Calculated properties

[HSE06 on r²SCAN geometries] a-In-Ga-O (cation ratio In:Ga = 3:1), In atom (bonded to 5 O and 1 H; to 6 O without the defect; 2.33 Å from the defect) at an O vacancy holding one H (charge +1; as H on metal; the missing O was bonded to 2 In and 2 Ga; nearest metals Ga at 1.9 Å, In at 2.3 Å, Ga at 2.4 Å, In at 2.5 Å and Ga at 3.4 Å) (remark: such values missed their lab check, which had only other elements; a learned potential made the glass; the structure isn't a minimum in HSE06; includes a lasting rearrangement of the glass): nuclear quadrupole interaction constant C_Q(¹¹⁵In) = -316 MHz
[LAK on r²SCAN geometries] a-In-Zn-O (cation ratio In:Zn = 1:2), In atom (bonded to 5 O at 2.09 to 2.22 Å) (the lower in coupling of 2 such), pristine structure from quench run 7 (remark: such values missed their lab check, which had only other elements; a learned potential made the glass): nuclear quadrupole interaction constant C_Q(¹¹⁵In) = 159 MHz
[HSE06 on r²SCAN geometries] amorphous In-Ga-Zn-O (In:Ga:Zn = 4:1:1), In atom (with a share of the trapped electrons; neighbours O at 2.16, 2.18, 2.30 and 2.50 Å; nearest metal Ga at 2.78 Å; 3.07 Å from the defect) at an O vacancy holding one H (charge -1; as H on metal; the missing O was bonded to 3 In; nearest metals In at 2.0 Å, In at 2.1 Å, In at 2.3 Å, In at 3.1 Å and In at 3.3 Å) (remark: such values missed their lab check, which had only other elements; a learned potential made the glass; metals trap two of the electrons, and in HSE06 such forms are almost never as stable as charge +1; includes a lasting rearrangement of the glass): nuclear quadrupole interaction constant C_Q(¹¹⁵In) = -306 MHz, electric field gradient asymmetry parameter = 0.36
[LAK on r²SCAN geometries] a-In-Ga-O (cation ratio In:Ga = 2:1), In atom (bonded to 6 O; 3.89 Å from the defect) at an O vacancy holding one H (charge +1; as H on metal; the missing O was bonded to 4 In; nearest metals In at 2.2 Å, In at 2.2 Å, In at 2.4 Å, In at 2.6 Å and In at 3.6 Å) (remark: such values missed their lab check, which had only other elements; a learned potential made the glass): nuclear quadrupole interaction constant C_Q(¹¹⁵In) = -115 MHz
[LAK on r²SCAN geometries] amorphous In₂O₃, In atom (bonded to 5 O; 3.16 Å from the defect) at interstitial H (charge +1; as a hydroxyl; nearest metals In at 2.6 Å, In at 2.7 Å, In at 2.7 Å, In at 2.9 Å and In at 2.9 Å) (remark: such values missed their lab check, which had only other elements; a learned potential made the glass): nuclear quadrupole interaction constant C_Q(¹¹⁵In) = 270 MHz
[r²SCAN] amorphous In-Ga-Zn oxide (In:Ga:Zn = 3:1:1), In atom (bonded to 5 O; 3.74 Å from the defect) at interstitial H (charge +1; as a hydroxyl; nearest metals In at 2.5 Å, Ga at 2.6 Å, Zn at 2.6 Å, In at 2.6 Å and In at 2.7 Å) (remark: such values missed their lab check, which had only other elements; a learned potential made the glass): nuclear quadrupole interaction constant C_Q(¹¹⁵In) = 334 MHz, electric field gradient asymmetry parameter = 0.41
[HSE06 on r²SCAN geometries] a-InGaZnO₄ (cooling rate 3 K/ps), In atom (bonded to 6 O; 3.40 Å from the defect) at an O vacancy with one H 4.4 Å away (charge +1; as H on metal; the missing O was bonded to 2 Ga and 1 Zn; the metals nearest to the vacant site are Ga at 1.8 Å, Ga at 2.0 Å, Zn at 2.7 Å, Zn at 2.9 Å and Zn at 3.2 Å) (remark: such values missed their lab check, which had only other elements; a learned potential made the glass): nuclear quadrupole interaction constant C_Q(¹¹⁵In) = -143 MHz
[LAK on r²SCAN geometries] a-In-Ga-O (cation ratio In:Ga = 1:2), In atom (bonded to 6 O; 3.50 Å from the defect) at interstitial H (charge -1; as H on metal; nearest metals Ga at 1.6 Å, In at 2.5 Å, Ga at 2.7 Å, Ga at 2.8 Å and In at 3.5 Å) (remark: such values missed their lab check, which had only other elements; a learned potential made the glass; usually not the lowest form at this charge; includes a lasting rearrangement of the glass): nuclear quadrupole interaction constant C_Q(¹¹⁵In) = -130 MHz
[r²SCAN] amorphous In-Zn oxide (In:Zn = 2:1), In atom (with a share of the trapped electrons; neighbours O at 2.13, 2.17, 2.19 and 2.33 Å; nearest metal In at 2.98 Å; 3.35 Å from the defect) at interstitial H (charge -1; as a hydroxyl; nearest metals In at 2.4 Å, In at 2.5 Å, Zn at 2.6 Å, In at 2.7 Å and In at 2.8 Å) (remark: such values missed their lab check, which had only other elements; a learned potential made the glass; it may ionize in a larger cell; metals trap two of the electrons, and in HSE06 such forms are almost never as stable as charge +1; includes a lasting rearrangement of the glass): nuclear quadrupole interaction constant C_Q(¹¹⁵In) = -151 MHz, electric field gradient asymmetry parameter = 0.77
[LAK on r²SCAN geometries] amorphous In-Ga-Zn-O (In:Ga:Zn = 3:2:1), In atom (bonded to 6 O; 3.21 Å from the defect) at interstitial H (charge +1; as a hydroxyl; nearest metals Ga at 2.4 Å, Zn at 2.7 Å, In at 2.7 Å, Ga at 2.8 Å and In at 3.2 Å) (remark: such values missed their lab check, which had only other elements; a learned potential made the glass): nuclear quadrupole interaction constant C_Q(¹¹⁵In) = 331 MHz
[r²SCAN with semicore states] a-In-Zn-O (cation ratio In:Zn = 5:1), In atom (bonded to 6 O at 2.05 to 2.28 Å), pristine structure from quench run 6 (remark: such values missed their lab check, which had only other elements; a learned potential made the glass): nuclear quadrupole interaction constant C_Q(¹¹⁵In) = 205 MHz
[LAK on r²SCAN geometries] amorphous In-Ga-Zn-O (In:Ga:Zn = 2:1:3), In atom (bonded to 6 O; 2.63 Å from the defect) at interstitial H (charge -1; as a hydroxyl; nearest metals Zn at 2.6 Å, Zn at 2.6 Å, In at 2.6 Å, In at 2.8 Å and In at 2.8 Å) (remark: such values missed their lab check, which had only other elements; a learned potential made the glass; it may ionize in a larger cell; metals trap two of the electrons, and in HSE06 such forms are almost never as stable as charge +1; includes a lasting rearrangement of the glass): nuclear quadrupole interaction constant C_Q(¹¹⁵In) = 146 MHz